Calculated properties

| Formula | Space group | System | Method | Calculated bandgap [eV] |
|---|---|---|---|---|
| monoclinic Ti2TaSiGe5 | #5 | - | DFT-PBEsol | 0.00 |
| orthorhombic In2AlNP2 | #44 | (0 1 0) surface, 9.8 Å film | DFT-HSE06 | 0.75 |
| hexagonal Pt3Sn | #194 | (0001) surface, 4.6 Å film | HSE12s | 0.00 |
| FePt3Ni4 | Immm | (010) surface, 3.7 Å film | PBEsol+SOC | 0.00 |
| LaRuCo2 | R3m | (11-20) surface, 6.2 Å film | AM05 | 0.00 |
| monoclinic PdPtGe2S8 | #12 | - | r2SCAN+D3(BJ) | 0.57 |
| cubic MgInBi | #216 | - | DFT-PBEsol | 0.00 |
| Hf2Zn3 | - | (001) film, about 8 Å thick | DFT-HSE06 | 0.00 |
| tetragonal MgNb2Ir3 | #123 | (1 1 0) surface, 8.3 Å film | DFT-HSE06 | 0.00 |
| rhombohedral Ga3Al2P3Sb2 | #160 | (11-20) surface, 4.0 Å film | DFT-HSE06 | 2.41 |
| tetragonal HfPd2Ag | #123 | - | HSE12s | 0.00 |
| tetragonal CaPdNiP2 | #119 | (1 0 0) surface, 8.0 Å film | DFT-HSE06 | 0.00 |
| Ca2OS | Pmmn | - | DFT-PBEsol | 2.30 |
| rhombohedral Hg4ZnSe2Te3 | #160 | (11-20) surface, 4.4 Å film | DFT-HSE06 | 2.10 |
| PdIn | - | (001) film, about 10 Å thick, with Al for the outermost In | HSE12s | 0.00 |
| monoclinic Zr2Te | #12 | (1 0 0) surface, 7.6 Å film | r2SCAN+D3(BJ) | 0.00 |
| rhombohedral MgSc2O | #160 | (11-20) surface, 9.6 Å film | DFT-HSE06 | 0.00 |
| orthorhombic TiNbMo4 | #65 | (1 0 0) surface, 8.9 Å film | SG4 | 0.00 |
| Sr2Pb4O4Br3Cl | P1 | - | DFT-HSE06 | 3.37 |
| orthorhombic AuF2 | #64 | sheet, 2 layers | r2SCAN+D3(BJ) | 0.00 |
| Ti6InGaSe | F-43m | - | vdW-DF-cx | 0.18 |
| monoclinic Ag3Al5 | #8 | (0 1 0) surface, 7.3 Å film | DFT-r2SCAN | 0.00 |
| NiAuSn4 | P21/c | (001) surface, 9.9 Å film | DFT-HSE06 | 0.00 |
| Cs2H4AsPO8 | C2 | - | DFT-HSE06 | 6.28 |